Calculated properties

Task: estimate the HSE06 ΔSCF on r2SCAN+rVV10 geometries result for a surface Zn atom (bonded to 3 O, and to Cl of the adsorbate; 0.6 Å below the adsorbate-free surface's top heavy atom) beside intact adsorbed ZnCl2 on a-InGaZnO4 (6.9 OH/nm²) (surface coverage 0.86 nm⁻²) (remark: its lab check passed, but had no case like this; one small patch, and a learned potential made the glass; the surface is metastable, as it has a lower form; its calibration, in a metal, may not carry over; a bond of the surface opens).
Answer: core-level Zn 2p3/2 binding energy (from the vacuum level of the adsorbate-free surface, calibrated to one measured line) 1026.68 eV